Simulation summary

Calculations on a neutral He interstitial in LiVF6 (space group C2/m) (32-atom cell, from the pure elements) with LDA (remark: doubtful: it includes the strain energy of another functional's geometry) yield an energy of formation of 0.01 eV. With PET-MAD-S 1.6 (machine-learned potential), we obtain for a neutral gallium vacancy (site 3 of 3) in Ga3Al3AsSb5 (space group Pm) (24-atom simulation cell, with respect to the elemental phases) an energy of formation of 2.55 eV. Calculations on a neutral silver antisite on the germanium site in Ag2PbGeS4 (space group Ama2) (32-atom simulation cell, with respect to the elemental phases) with LDA yield an energy of formation of 2.89 eV. Calculations on a neutral germanium vacancy (next to 4 Si) in ordered Si0.5Ge0.25Sn0.25 (space group Pmm2) (32-atom simulation cell, with respect to the elemental phases) with LDA yield an energy of formation of 3.25 eV.